First-principles data

An O atom (in Cl2HHfO2; bonded to H, O and Hf) of the adsorbed product of the step O-HfCl3* + H2O2 → O-HfCl2(OOH)* + HCl (earlier: HfCl4 binds at O-H and loses Cl as HCl) on α-cristobalite SiO2(101) slab with single (Q3) silanols at a coverage of 4.9 nm⁻² (at a coverage of 0.61/nm²) was studied in r2SCAN on r2SCAN+rVV10 geometries (remark: the product may have lower forms; less sure, as electrons probably drifted into a level that the hole pulls down), where its net Bader charge of the core-ionized oxygen atom, core-hole charge included equals -0.50 e and its Bader electrons gained by the adsorbate upon core-hole creation (overestimates the charge transfer) equals 0.20.